First-principles data

Compound & Symmetry & System & Functional & Remark & Result \\
\hline
GaN(0001) with every outermost Ga singly capped (NH$_{2}$:NH$_{3}$ = 3:1), following NH$_{2}$ → F ligand exchange at 1.0 nm⁻² & - & reaction NH2(surface) + 1/2 F2(g) → F(surface) + 1/2 N2(g) + H2(g), simulation cell with a 1.05 nm² cross-section parallel to the surface & r²SCAN+rVV10 & not checked against measurements; the polar slab has an unscreened field & average reaction energy from zero to this coverage -3.11 eV \\
Si vacancy with added 3 H near the interface of HfO2/SiO2 on Si0.75Ge0.25(001) strained to Si & - & 3.1 Å below interface 1 on the Si$_{0.75}$Ge$_{0.25}$ side, top SiO$_{2}$/Si$_{0.75}$Ge$_{0.25}$(001) interface & r²SCAN & one site in one model; the same calculation in HSE06 missed its lab check & 0/-1 trap level above the Si$_{0.75}$Ge$_{0.25}$ valence band edge 0.48 eV \\
β-Ga2O3 & C2/m & Zn on Ga's site, charge 0, spin 1/2, on the Ga site with 4 O at a mean 1.84 Å, about Cs symmetry, nucleus: Ga with 4 O at 1.83 to 1.87 Å, 4.43 Å from the atom with the most spin, mean of 2 alike & HSE & the isotropic part lacks core polarization & gallium-69 hyperfine parameter along the principal axis of weakest coupling -1.67 MHz; middle principal value of A(⁶⁹Ga) by magnitude -3.81 MHz; ⁶⁹Ga A-tensor eigenvalue of largest magnitude -4.10 MHz \\
α-cristobalite SiO$_{2}$(101) slab terminated by 2.4 Me3SiO and 2.4 OH groups per nm² of surface & - & N atom (in F2N; bonded to 2 F, and to C of the surface) of reacted NF3 (split into CH3F2N (with CH3 from the slab, with no bond to the surface) and F (on Si)), areal coverage of 0.61 per square nanometer & r²SCAN ΔSCF on r²SCAN+rVV10 geometries & its lab check passed, but had no case like this; one of several forms of this termination; other products may be lower; less sure, as electrons probably drifted into a level that the hole pulls down & N 1s core-level binding energy (CLBE, from the surface's pre-adsorption vacuum level, aligned to one measured peak) 408.81 eV \\
bare platinum(111) & - & reaction Ru(dmbd)(CO)3 → Ru(dmbd)(CO)2* + CO* (Ru(dmbd)(CO)3 = tricarbonyl(2,3-dimethylbutadiene)ruthenium), A = 1.07 nm², P = 10 Pa & transition-state theory on r²SCAN+rVV10 & this method missed its lab check on sticking probabilities; its electronic state is in doubt & log10 of the reverse rate constant in s⁻¹ at 250 °C 0.7; base-10 logarithm of the reactive sticking coefficient, 250 °C 0.0 \\
Si & Fd-3m & in shear on (111) along [-1-12], other stresses relaxed & r²SCAN & - & elastic strain energy per atom at a shear strain of 1.4% 0.8 meV per atom; elastic strain energy per atom at a shear strain of 3.5% 4.8 meV per atom; elastic strain energy per atom at a shear strain of 7% 19.6 meV per atom; elastic strain energy per atom at a shear strain of 10.5% 44.9 meV per atom; elastic strain energy per atom at a shear strain of 14% 81.0 meV per atom; elastic strain energy per atom at a shear strain of 17.5% 127.6 meV per atom \\
4H-SiC (space group P6₃mc) in which P replaces 6.25% of the Si atoms (3.0×10²¹ cm⁻³) & - & periodic array of neutral dopants, site beside 4 C (quasi-cubic), at the undoped r2SCAN lattice, site symmetry 3m & r²SCAN & the same calculation in HSE06 missed its lab check; another form is close in energy, and other methods may prefer it & relative SOC correction to m$_{opt}$ for the undoped host with rigid bands at the same electron concentration n 0.0 % \\
free-standing (100) slab of antipolar orthorhombic (Pbca) Hf$_{0.5}$Zr$_{0.5}$O$_{2}$ with 6 cation layers & - & bare slab biaxially strained by +3%, Hf and Zr on alternating cation planes, indices based on a 10.0 × 5.2 × 5.1 Å unit cell & r²SCAN+rVV10 & not checked against measurements & mean bond distance from surface O to its 2 nearest-neighbor cations 1.98 angstrom; mean Bader charge q$_{B}$ of μ_2-O at the surface -1.21 e; mean bond distance from surface O to its 4 nearest-neighbor cations 2.26 angstrom; mean Bader charge q$_{B}$ of μ_4-O at the surface -1.38 e \\